{"formula": "C₁₃H₁₄N₂O₅S", "sg": "P-1", "xc": "r²SCAN+rVV10", "electron density of states mass [m_e]": 12, "effective density of conduction states at 300 K [per cm³]": 9.8e+20, "distance to the next conduction band [eV]": 0.01, "hole mass [m_e]": 8.6, "hole density of states mass [m_e]": 7.6, "effective density of valence states at 300 K [per cm³]": 5.2e+20}
{"formula": "AgIO₈S₂", "sg": "C2/m", "xc": "r²SCAN+rVV10", "electron density of states mass [m_e]": 3.7, "effective density of conduction states at 300 K [per cm³]": 1.8e+20, "distance to the next conduction band [eV]": 0.53, "hole mass [m_e]": 3.7, "hole density of states mass [m_e]": 4.0, "effective density of valence states at 300 K [per cm³]": 2e+20}
{"formula": "Cs2SrCu2Cl6", "sg": "C2/m", "xc": "r²SCAN+rVV10", "electron density of states mass [m_e]": 0.47, "effective density of conduction states at 300 K [per cm³]": 8.2e+18, "distance to the next conduction band [eV]": 0.85, "hole mass [m_e]": 7.2, "hole density of states mass [m_e]": 7.7, "effective density of valence states at 300 K [per cm³]": 5.3e+20}
{"formula": "lead diselenide", "sg": "Pa-3", "xc": "r²SCAN+rVV10", "electron density of states mass [m_e]": 3.8, "effective density of conduction states at 300 K [per cm³]": 1.8e+20, "distance to the next conduction band [eV]": 0.00, "hole mass [m_e]": 0.25, "hole density of states mass [m_e]": 0.52, "effective density of valence states at 300 K [per cm³]": 9.4e+18}